DFT results

Formula & Method & Work of interfacial separation [J/m^2] & Shortest interatomic distance across the interface [Å] & Dipole potential step across the interface [eV] \\
\hline
Pnma GeSe(001) on I41/a CaWO4(001) & r2SCAN+rVV10 & 0.266 & 2.95 & -0.315 \\